1. CoPt2O6 (P42/mnm): r2SCAN+U net moment 0.6 μB per atom